formula	space group	case	method	remark	formation enthalpy [eV per atom]
WBC	P2/m	1 + 1 superlattice	vdW-DF3-opt1	doubtful: it includes the strain energy of another functional's geometry	0.04
D022 Ni3V	I4/mmm, #139	-	BEEF-vdW	doubtful: it includes the strain energy of another functional's geometry	-0.21